crystal  symmetry  system  method  remark  DOS within ~0.2 eV of E_F [states/eV per atom]
(11-20) epsilon-Hf3N2 surface  -  11.2 Å film  r²SCAN  -  0.412
MoFeP  Pnma  (100) surface, 11.7 Å film  LDA  doubtful  0.961
(0001) hexagonal LiHg3 surface  P6_3/mmc, #194  9.6 Å film  LDA (VWN)  doubtful  0.401
(11-20) rhombohedral TlIn surface  R-3m, #166  5.2 Å film  PBE  -  0.599